PBEsol ΔSCF on r2SCAN+rVV10 geometries predicts that a surface O atom (bonded to H and Si, and to Al of the adsorbate; donating an H bond to Cl; 0.2 Å above the adsorbate-free surface's top heavy atom; one of 2 alike) beside reacted Al2Cl6 (split into 2 × AlCl3 (on O)) on hydroxylated α-cristobalite SiO₂(101) (single silanols, 4.9 OH/nm²) (adsorbed at a surface density of 0.61 × 10¹⁴ per cm²) (remark: its lab check passed, but had no case like this; other products may be lower) has an O 1s binding energy (referenced to the vacuum level of the adsorbate-free surface, calibrated to one measured line) of 539.45 eV and an O 1s binding energy shift relative to the substrate peak of 1.51 eV. r2SCAN ΔSCF on r2SCAN+rVV10 geometries gives a surface O atom (bonded to 3 Hf, and to Hf of the adsorbate; 1.5 Å below the adsorbate-free surface's top heavy atom) beside the adsorbed product of the step O-H* + O-Hf(NMe2)3* → (O)2Hf(NMe2)2* + HNMe2 (earlier: Hf(NMe2)4 binds at O-H and loses NMe2 as HNMe2) on hydroxyl-covered monoclinic HfO₂(1̄11) with OH densities of 2.3 nm⁻² (terminal) and 2.3 nm⁻² (bridging) (adsorbed at a surface density of 0.76 × 10¹⁴ per cm²) (remark: its lab check passed, but had no case like this; the product may have lower forms) an O 1s binding energy (referenced to the vacuum level of the adsorbate-free surface, calibrated to one measured line) of 535.33 eV, an O 1s binding energy shift relative to the substrate peak of 0.13 eV, an O 1s core-level shift excluding final-state screening, relative to the same line of the substrate of 0.10 eV and a final-state component of the O 1s CLS (referenced to the substrate line) of 0.03 eV. HSE06 ΔSCF on r2SCAN+rVV10 geometries predicts that a surface O atom (bonded to 2 Al, and to Hf of the adsorbate; 1.7 Å below the adsorbate-free surface's top heavy atom) beside reacted HfCl4 (split into Cl3Hf (on F and O) and Cl (on Al)) on amorphous Al₂O₃ with 7.2 F atoms/nm² (adsorbed at a surface density of 0.90 × 10¹⁴ per cm²) (remark: its lab check passed, but had no case like this; one small patch, and a learned potential made the glass; the surface is metastable, as it has a lower form; other products may be lower) has an O 1s binding energy (referenced to the vacuum level of the adsorbate-free surface, calibrated to one measured line) of 537.95 eV and an O 1s binding energy shift relative to the substrate peak of 0.23 eV.